DFT results

compound & space group & system & measured & method & remark & result \\
\hline
RbCs$_3$Br$_2$I$_2$ (10$\bar{1}$0) surface & R$\bar{3}$m & d$_{slab}$ = 7.4 Å & - & DFT (PBE) & - & ionization energy 4.52 eV \\
Zr3NbC4 & R-3m & S substituting for C (next to 6 Zr), 1 in 16 & - & PET-MAD-S 1.6 (machine-learned potential) & - & energy of substitution -1.08 eV \\
K$_{12}$C$_2$TeSe & P2/m & - & - & DFT (PBEsol) & - & mean Te–neighbor distance (6 nearest neighbors) 3.420 Å \\
SnS2 & I-42d & (110) surface, 13.6 Å film & SnS2 (P-3m1): electron affinity 4.16 eV (single crystal, 300 K, slight surface contamination, possible band bending, XPS and IPES) & PW91 & - & electron affinity 5.00 eV \\
Cr3Te2Se & P-6m2 & (11-20) surface, 7.6 Å film & - & DFT (PBEsol) & - & workfunction 4.30 eV \\
TaTiO$_4$ & P2$_1$/c & - & - & DFT (r2SCAN) & doubtful: it includes the strain energy of another functional's geometry & E$_{form}$ -3.13 eV atom⁻¹ \\
Sn$_2$Bi$_2$AuPt$_3$ & P3m1 & - & - & DFT (PBE) & - & ρ 12.94 g/cm3; mean nearest-neighbour (NN) spacing 2.789 Å; lattice parameter a 4.368 Å; c 11.17 Å; mean Pt–neighbor distance (8 nearest neighbors) 2.838 Å; mean Au–neighbor distance (8 nearest neighbors) 2.930 Å \\
BaGeF6 & R-3m & B substituting for Ge, under +1.6% of biaxial strain in the (0001) plane, 1 in 4 & - & PBE+D3(BJ) & - & total magnetic moment per cell 1 Bohr magnetons; largest atomic spin magnetic moment 0.388 Bohr magnetons \\